{"compound": "Ru2YP2", "space_group": "I4/mmm", "method": "RPA@PBEsol", "remark": "doubtful: it includes the strain energy of another functional's geometry", "ΔE_f [eV atom⁻¹]": -1.0}